Simulation summary

Task: estimate the r2SCAN+rVV10 result for antiparallel bilayer SnSe<sub>2</sub> sliding from AbC AcB to AbC BaC stacking (ε<sub>biaxial</sub> = +4%, registry given bottom first, anions in caps) (remark: this method missed its lab check).
Answer: width of a shear domain wall (Frenkel-Kontorova model) 2.82 nm

Task: estimate the optB86b-vdW result for an antiparallel bilayer of HfSe2 sliding from AbC AcB to AbC BaC stacking (sites lettered from the bottom, anions in capitals) (remark: the same calculation in r2SCAN+rVV10 missed its lab check; sensitive to the choice of valence shells).
Answer: width of a shear domain wall (Frenkel-Kontorova model) 4.47 nm

Task: estimate the optB86b-vdW result for bilayer α-In<sub>2</sub>Se<sub>3</sub> (tetrahedral sides facing each other) sliding from AcBbA BcCaB to AcBbA CaAbC stacking (1 GPa out-of-plane compression, bottom-to-top site notation, anions capitalized) (remark: the same calculation in r2SCAN+rVV10 missed its lab check; a layer's own planes slip at some shifts, so it may keep its form only by symmetry; sensitive to the choice of valence shells).
Answer: width of a shear domain wall (Frenkel-Kontorova model) 2.73 nm

Q: What does optB86b-vdW give for antiparallel bilayer HfS<sub>2</sub> sliding from AbC AcB to AbC BaC stacking (2 GPa out-of-plane compression, bottom-to-top site notation, anions capitalized) (remark: the same calculation in r2SCAN+rVV10 missed its lab check; sensitive to the choice of valence shells)?
A: The width of a shear domain wall (Frenkel-Kontorova model) is 3.45 nm.

Q: What does DFT-LDA give for parallel-aligned bilayer H-MoTe<sub>2</sub> during the sliding transition from AbA-BcB to AbA-CaC (ε<sub>biaxial</sub> = -2%, registry given bottom first, anions in caps) (remark: the same calculation in r2SCAN+rVV10 missed its lab check)?
A: The width of a shear domain wall (Frenkel-Kontorova model) is 3.45 nm.

Task: estimate the rev-vdW-DF2 result for parallel-stacked bilayer MoSe<sub>2</sub> along the AbA BcB → AbA CaC sliding path (ε<sub>biaxial</sub> = -2%, registry given bottom first, anions in caps) (remark: the same calculation in r2SCAN+rVV10 missed its lab check; sensitive to the choice of valence shells).
Answer: width of a shear domain wall (Frenkel-Kontorova model) 4.07 nm

Q: What does DFT-LDA give for parallel-stacked bilayer MoS<sub>2</sub> along the AbA BcB → AbA CaC sliding path (8 GPa out-of-plane compression, bottom-to-top site notation, anions capitalized) (remark: the same calculation in r2SCAN+rVV10 missed its lab check)?
A: The width of a shear domain wall (Frenkel-Kontorova model) is 1.87 nm.

Q: What does r2SCAN+rVV10 give for an antiparallel bilayer of ZrSe2 sliding from AbC AcB to AbC BaC stacking (under a vertical pressure of 4 GPa, sites lettered from the bottom, anions in capitals) (remark: this method missed its lab check)?
A: The width of a shear domain wall (Frenkel-Kontorova model) is 2.72 nm.

Task: estimate the DFT-LDA result for a parallel InSe homobilayer undergoing a sliding-induced stacking transition from AbbA BccB to AbbA CaaC (8 GPa out-of-plane compression, bottom-to-top site notation, anions capitalized) (remark: the same calculation in r2SCAN+rVV10 missed its lab check).
Answer: width of a shear domain wall (Frenkel-Kontorova model) 1.39 nm

Q: What does DFT-LDA give for a stack of two identically oriented BN monolayers gliding from the Ab Bc to the Ab Ca arrangement (ε<sub>biaxial</sub> = +2%, registry given bottom first, anions in caps) (remark: the same calculation in r2SCAN+rVV10 missed its lab check)?
A: The width of a shear domain wall (Frenkel-Kontorova model) is 6.26 nm.

Q: What does optB86b-vdW give for antiparallel bilayer PtSe<sub>2</sub> sliding from AbC AcB to AbC BaC stacking (ε<sub>biaxial</sub> = +4%, registry given bottom first, anions in caps) (remark: the same calculation in r2SCAN+rVV10 missed its lab check; sensitive to the choice of valence shells)?
A: The width of a shear domain wall (Frenkel-Kontorova model) is 2.74 nm.